Simulation summary

According to HSE06 hybrid DFT, trigonal MgTlSbCl₆ (P312) has a volume of 31 Å^3/atom.
According to vdW-DF2, monoclinic bismuth niobate (C2) has an E_onset (α = 10 μm⁻¹) of 3.671 eV, an optical reflectivity at a wavelength of 589 nm of 18.68 %, a refractive index at 589 nm of 2.523, an extinction coefficient at 589 nm of 0.000, a refractive index at 193 nm of 1.996 and an extinction coefficient at 193 nm of 1.592.
At the PET-OMAD-S (machine-learned potential) level, Rh3Ag2Sb (P-3m1) (-1.2% biaxial strain in the (0001) plane) shows a softest optical mode frequency at q = 0 (negative if unstable) of 85.78 cm^-1.
At the DFT (PBEsol) level, tetragonal HfZrZnIn (I4/mmm) shows a B0 of 110 GPa.
At the DFT (PBEsol) level, monoclinic BaPd₂Sn₂ (C2/m) shows an electronic DOS in a window of about ±0.2 eV centered on the Fermi energy of 0.553 states/eV per atom.
According to DFT (PBEsol), La2Au3Cu (Pmm2) has a longitudinal sound velocity vl (polycrystalline) of 3.136 km s⁻¹, a polycrystalline shear wave velocity of 1.290 km s⁻¹ and an elastic-constant Debye temperature TD of 153.7 K.
According to r2SCAN+rVV10, tetragonal PtRhAl₂ (I-4m2) has a ΔEf of -0.9 eV atom⁻¹.
At the TM level, rhombohedral CsCl₃ (R-3m) shows a volume of 30 Å^3/atom.